Calculated properties

hexagonal SiC (4H, P6₃mc) with 3.0×10²¹ Mg atoms/cm³ occupying 6.25% of the Si positions, periodic array of neutral dopants, site beside 4 C (quasi-cubic), at the undoped r2SCAN lattice, site symmetry 3m, no spin-orbit coupling / HSE06 on r2SCAN geometries (remark: not checked against measurements; another form is close in energy, and other methods may prefer it) / calculated bandgap from the top of the filled bands to the bottom of the empty bands in the doped cell, on the sampled k-mesh 0.330 eV
α-phase Ga2O3 (R-3c) where Mo occupies 1.56% of the Ga sites, dopant density 6.5 × 10²⁰ cm⁻³, periodic array of neutral dopants, at the undoped r2SCAN lattice, no spin-orbit coupling / LAK on r2SCAN geometries (remark: not checked against measurements; other states lie between the host-like edges) / calculated bandgap from the top of the filled bands to the bottom of the empty bands in the doped cell, on the sampled k-mesh 1.144 eV